Simulation summary

With r²SCAN, we obtain for Sc2AsPO6 in R3m an atomic volume of 14.4 Å³/atom.

Calculations on β-Mo2HfO8 in C2/c (+3% uniaxial strain along [100], other dimensions held) with r²SCAN (remark: without LO-TO splitting) yield a highest phonon wavenumber at q = 0 (without LO–TO splitting) of 1020 cm⁻¹.

With r²SCAN, we obtain for CuZrSi in P-6m2 a mean density of states in a window of roughly ±0.4 eV centred on E_F of 0.506 states/eV per atom, an ω_p ∥ c of 4.357 eV, a ρ_0λ averaged over transport directions of 11.96 10⁻¹⁶ Ω m², a ρ_0λ within the basal plane of 11.68 10⁻¹⁶ Ω m² and a ρ_0 × λ (∥ c) of 12.57 10⁻¹⁶ Ω m².

Calculations on WTa4 in R-3m (-4.5% uniaxial strain along [11-20]) with GGA-PBEsol (remark: without LO-TO splitting) yield a highest phonon wavenumber at q = 0 (without LO–TO splitting) of 183 cm⁻¹.

With GGA-PBEsol, we obtain for CuPdScGe2 in I-4m2 a mean density of states in a window of roughly ±0.2 eV centred on E_F of 0.360 states/eV per atom.

Calculations on BaAsF in Cmcm with HSE06 (remark: doubtful) yield a mean density of states in a window of roughly ±0.2 eV centred on E_F of 0.157 states/eV per atom.

With LDA, we obtain for Ca2SrSSe2 in Immm (-1.2% biaxial strain in the (001) plane) a lowest zone-centre optic mode frequency (negative when imaginary) of 109.4 cm⁻¹.

With OFR2, we obtain for RhYC2 in Amm2 (+1% uniaxial strain along [010]) an atomic volume of 13.2 Å³/atom.